DFT results

r²SCAN on HSE06 geometries run on alpha-quartz SiO2 [P3221], Ge on Si's site next to interstitial Na, charge 0, spin 1/2, about C1 symmetry, nucleus: Ge with 4 O at 1.82 to 1.91 Å, part of the defect and with the most spin (remark: this charge is never the stable one) finished: quadrupole coupling eQVzz/h of ⁷³Ge = -43.9 MHz, net spin on the atom (in its Voronoi cell) = 0.500 electrons